Simulation summary

formula  space group  case  method  remark  common logarithm of the equilibrium O-to-host atom ratio in solid solution at 100 °C  common logarithm of the equilibrium O-to-host atom ratio in solid solution at 400 °C  common logarithm of the equilibrium O-to-host atom ratio in solid solution at 800 °C
V  Im-3m  interstitial O atom (O_i), p(H2O) = p(H2) = 1 bar, assuming no compound formation  RPBE on rescaled r2SCAN geometries  the same calculation in r2SCAN missed its lab check on heats of solution; run without spin, though r2SCAN would give the crystal moments; beyond the dilute limit, so only a formal value  20.3  10.5  6.1
TiAlN2  I41/amd  interstitial O, O takes a site of N and pushes that atom out, under 1 bar of O2, if no compound forms  r²SCAN  not checked against measurements  -12.2  -8.9  -7.3